DFT results

Q: What does r2SCAN+rVV10 give for a thin-film GaN(0001) capacitor (wurtzite phase, LaO-terminated LaNiO3(001) electrodes, short-circuited) (8 cation planes thick, cubic perovskite LaNiO3 strained to fit the film, single domain, at the interface that the polarization points away from) (remark: not checked against measurements; an electrode reconstructed; an interface reacted)?
A: The areal density of contacts from the film's Ga to the electrode's O is 6.8 per nm², the shortest length of contacts from the film's Ga to the electrode's O is 1.93 Å, the mean length of contacts from the film's Ga to the electrode's O is 1.95 Å, the areal density of contacts from the film's N to the electrode's La is 16.0 per nm², the shortest length of contacts from the film's N to the electrode's La is 2.50 Å and the mean length of contacts from the film's N to the electrode's La is 2.76 Å.